Simulation summary

r2SCAN-D4//ωB97X-D3(BJ) gives the oxidative addition reaction CuCl + SiH2Cl2 → Cu(SiH2Cl)Cl2 in the gas phase (remark: the same calculation in ωB97M-V missed its lab check on activation energies) an enthalpy barrier at 298 K with respect to the free reactants on the triplet potential energy surface of 177.1 kJ/mol.

ωB97M-V//PBE0-D3(BJ) predicts that the gas-phase reaction Hf(MeCp)2Me(OMe) + H2O → Hf(MeCp)2(OH)(OMe) + CH4 (remark: not checked against measurements; the barrier from the reactants' complex may be much higher) has a one-step barrier height in enthalpy at 298 K with respect to the free reactants of 52.4 kJ/mol, a single-step Gibbs energy of the transition state relative to separated reactants at 298 K and 1 bar of 103 kJ/mol, a single-step Gibbs energy of the transition state relative to separated reactants at 500 K and 1 bar of 137 kJ/mol and a single-step Gibbs energy of the transition state relative to separated reactants at 700 K and 1 bar of 169 kJ/mol.

r2SCAN-D4//PBE0-D3(BJ) gives the gas-phase reaction BF3 + NH3 → BF2(NH2) + HF (remark: not checked against measurements; the barrier from the reactants' complex may be much higher) a one-step barrier height in enthalpy at 298 K with respect to the free reactants of 48.8 kJ/mol.

ωB97M(2)//PBE0-D3(BJ) gives the gas-phase reaction Ta(NEt)(OiPr)3 → Ta(NEt)H(OiPr)2 + Me2CO (remark: not checked against measurements; the saddle lies below the separated products) a one-step activation enthalpy at 298 K of 184.1 kJ/mol.

ωB97M-V//ωB97X-D3(BJ) predicts that the protonolysis channel of the gas-phase RhCl(CO)2 + (CH3)2NNH2 reaction leading to Rh(CH3N(CH3)NH)(CO)2 + HCl (remark: this method missed its lab check on activation energies; the saddle lies below the separated products) has a ΔH‡(298 K) relative to separated reactants on the singlet surface of -48.6 kJ/mol.

PBE0-D3(BJ)//ωB97X-D3(BJ) gives the gas-phase silylation WH2Cp2 + Si2H6 → WH(SiH3)Cp2 + SiH4 (remark: not checked against measurements; a lower saddle may exist) a ΔH‡(298 K) relative to separated reactants on the singlet surface of 160.7 kJ/mol.

PW6B95-D3(BJ)//ωB97X-D3(BJ) predicts that the gas-phase metathesis of WCl6 with SiH3N(CH3)2 to form W(N(CH3)2)Cl5 and SiH3Cl (remark: not checked against measurements; part of the path wasn't followed, so the barrier may be higher) has a ΔH‡(298 K) relative to separated reactants on the singlet surface of 79.8 kJ/mol.

PW6B95-D3(BJ)//ωB97X-D3(BJ) gives the gas-phase reaction Hf(N(CH3)2)3Cp + cyclo[NHSiH2NHSiH2] → Hf(cyclo[NSiH2NHSiH2])(N(CH3)2)2Cp + HN(CH3)2 (second reactant: a molecular model of a silazane ring of two Si; surface modeled: silicon nitride) (remark: not checked against measurements; a structure keeps a stray imaginary mode) a ΔH‡(298 K) relative to separated reactants on the singlet surface of 6.0 kJ/mol.

r2SCAN-D4//ωB97X-D3(BJ) predicts that the gas-phase reaction HfCl4 + Si(NH2)4 → Hf(NH2)Cl3 + SiCl(NH2)3 (second reactant: a molecular model of an amino group; surface modeled: silicon nitride) (remark: not checked against measurements; the saddle lies below the separated products; another of the model's groups binds in the highest saddle, which may lie too low) has a ΔH‡(298 K) relative to separated reactants on the singlet surface of -19.4 kJ/mol.

CCSD(T)//PBE0-D3(BJ) gives the gas-phase reaction BCl2(OEt) → BHCl2 + MeCHO (remark: not checked against measurements) a one-step activation enthalpy at 298 K of 243.6 kJ/mol.

CCSD(T)//ωB97X-D3(BJ) gives the homogeneous gas-phase protolytic reaction between SiH3N(CH3)2 and HCl producing SiH3Cl and HN(CH3)2 (remark: the same calculation in ωB97M-V missed its lab check on activation energies) a ΔH‡(298 K) relative to separated reactants on the singlet surface of -21.3 kJ/mol.

ωB97M(2)//PBE0-D3(BJ) gives the gas-phase reaction ZrCl3(OiPr) → ZrHCl3 + Me2CO (remark: not checked against measurements; the saddle lies below the separated products; a structure keeps a stray imaginary mode) a one-step activation enthalpy at 298 K of 191.9 kJ/mol.

r2SCAN-D4//PBE0-D3(BJ) gives the gas-phase reaction Hf(NMe2)3(NiPr2) → HfH(NMe2)3 + iPrN=CMe2 (remark: not checked against measurements; the saddle lies below the separated products) a one-step activation enthalpy at 298 K of 145.9 kJ/mol.

ωB97M-V//PBE0-D3(BJ) in PySCF gives the gas-phase reaction Al(EtCp)(CH3)2 → Al(CH3)3 + cyclo[C(CH2)CHCHCHCH] (remark: this method missed its lab check on main-group barriers; a bond opens before this saddle, over an unknown barrier) a ΔH‡(298 K), single step of 202.0 kJ/mol.

PBE0-D3(BJ) predicts that the gas-phase reaction Ti(tBu)4 → TiH(tBu)3 + Me2C=CH2 (remark: not checked against measurements) has a one-step activation enthalpy at 298 K of 167.2 kJ/mol and a Δ‡S (one step, 298 K, 1 bar) of 12 J/(mol K).

ωB97M-V//ωB97X-D3(BJ) gives the exchange reaction ZrCl4(g) + SiH(CH3)3(g) → ZrHCl3(g) + SiCl(CH3)3(g) (remark: not checked against measurements) a ΔH‡(298 K) relative to separated reactants on the singlet surface of 89.1 kJ/mol.

ωB97M-V//ωB97X-D3(BJ) gives the gas-phase abstraction Rh(Me-amd)(CO)2 + OH → Rh(CH3NC(CH2)NCH3)(CO)2 + H2O (Me-amd: N,N'-dimethylacetamidinate) (remark: this method missed its lab check on activation energies) an activation enthalpy at 298 K relative to the separated reactants on the doublet surface of -34.7 kJ/mol.

CCSD(T)//PBE0-D3(BJ) predicts that the gas-phase reaction Ti(NMe2)3(OEt) → TiH(NMe2)3 + MeCHO (remark: not checked against measurements; the saddle lies below the separated products) has a one-step activation enthalpy at 298 K of 223.4 kJ/mol.

r2SCAN-D4//PBE0-D3(BJ) gives the gas-phase reaction Ga(OtBu)3 + H2S → Ga(OtBu)2(SH) + tBuOH (remark: not checked against measurements; the saddle lies below the separated products; the reactants first form a complex; the barrier from the reactants' complex may be much higher) a one-step barrier height in enthalpy at 298 K with respect to the free reactants of -35.2 kJ/mol.

r2SCAN-D4//ωB97X-D3(BJ) predicts that the gas-phase addition of NH3 to MoO2I2 to form MoO(NH2)(OH)I2 (remark: not checked against measurements) has a ΔH‡(298 K) relative to separated reactants on the singlet surface of 83.4 kJ/mol.

ωB97M(2)//PBE0-D3(BJ) gives the gas-phase reaction Ga(NEtMe)3 + H2O → Ga(NEtMe)2(OH) + HNEtMe (remark: not checked against measurements; the reactants first form a complex; the barrier from the reactants' complex may be much higher) a one-step barrier height in enthalpy at 298 K with respect to the free reactants of -24.9 kJ/mol.

RPBE//PBE0-D3(BJ) gives the gas-phase reaction CH3C(CH2)OH → CH2CCH2 + H2O (remark: the same calculation in ωB97M-V missed its lab check on main-group barriers) a ΔH‡(298 K), single step of 297.8 kJ/mol.

CCSD(T)//PBE0-D3(BJ) predicts that the gas-phase reaction MoF4 + H2 → MoHF3 + HF (remark: not checked against measurements; oxidative addition wasn't searched) has a one-step barrier height in enthalpy at 298 K with respect to the free reactants of 125.4 kJ/mol.

ωB97M-V//ωB97X-D3(BJ) predicts that the gas-phase reaction MoCl5 + SiH(OSiH3)3 → MoHCl4 + SiCl(OSiH3)3 (second reactant: a molecular model of a hydride; surface modeled: silica) (remark: not checked against measurements) has an activation enthalpy at 298 K relative to the separated reactants on the doublet surface of 26.2 kJ/mol.